Calculated properties

Within PBE+D3, the (0001) face of akimotoite (magnesium metasilicate) (film thickness 9.2 Å) is found to have an ionization energy of 5.10 eV.
Within PBEsol, TiNbCu2 (space group P2/m) is found to have an enthalpy of formation of 0.00 eV atom⁻¹.